At the DD-PBE0 on HSE06 geometries level, a Sc dopant on a Si site in β-SiC (3C polytype, charge 0, spin 1/2, about C3v symmetry, nucleus: Si with 4 C at 1.84 to 1.90 Å, 3.86 Å from the atom with the most spin, mean of 6 alike) shows a ∫(ρ↑ − ρ↓) dV over the atom's Voronoi cell of 0.000 electrons.